{"formula": "Hg2AsBr", "sg": "I-42d", "xc": "r²SCAN+rVV10", "density [g/cm3]": 7.29, "energy relative to competing phases [meV atom⁻¹]": 109, "cohesive energy E_c [eV atom⁻¹]": 1.67}
{"formula": "Bi6Po2Te4Se3", "sg": "C2/m", "xc": "rev-vdW-DF2", "magnetization M [μB/atom]": 0.0}
{"formula": "Rb2NaScBr6", "sg": "Fm-3m", "xc": "r²SCAN+rVV10", "atomic volume [Å³/atom]": 32}
{"formula": "Mn3Ni", "sg": "P63/mmc", "xc": "r²SCAN", "density [g/cm3]": 7.16, "energy relative to competing phases [meV atom⁻¹]": 23, "cohesive energy E_c [eV atom⁻¹]": 3.71, "total density of states (TDOS) at E_F [per eV per atom]": 0.43}